Calculations on the (110) face of Ta2NbIr (Fm-3m) (4.5 Å film) with r²SCAN yield a surface energy of 2.52 J/m2.
Calculations on P_S (next to 3 Nb) in NbWS2Se2 (P3m1) (1 in 8) with PBE+D3(BJ) yield a density of electronic states g(E) within roughly 0.4 eV on either side of the Fermi level of 0.382 states/eV per atom.
With GGA-PBEsol, we obtain for Cd3HgSTe3 (P3m1) an E_f of -0.34 eV per atom.
With GGA-PBE, we obtain for TiTaSiGe (Cm) a density of electronic states g(E) within roughly 0.2 eV on either side of the Fermi level of 0.509 states/eV per atom and an average band velocity magnitude at EF of 4.301 10⁵ m/s.
Calculations on the (100) face of PtNiSi2 (Pmn2_1) (3.5 Å film) with GGA-PBE yield a work function Φ of 4.67 eV.
With r2SCAN+rVV10, we obtain for orthorhombic GeSe a calculated E_gap of 0.82 eV. Experiment gives GeSe (Pnma) a band gap of 1.16 eV (orthorhombic).
With PET-OMat-S (machine-learned potential), we obtain for MnFe2 (Cmmm) an arithmetic mean of the Voigt and Reuss shear moduli of 77.24 GPa and an aggregate Young's modulus Y (VRH) of 202.0 GPa.
With r²SCAN, we obtain for the (110) face of tetragonal GeO2 (15.7 Å film) a surface energy of 1.20 J/m2.